Computed values

tetragonal Mg$_2$PtZn (I$\bar{4}$m2, tetragonal) by r2SCAN → plasma frequency 6.36 eV, rms Fermi velocity 10.1 ×10⁵ m/s, resistivity times mean free path 12.6 ×10⁻¹⁶ Ω m², lowest plasma frequency 5.36 eV, highest plasma frequency 6.81 eV, resistivity times mean free path along best axis 11.6 ×10⁻¹⁶ Ω m²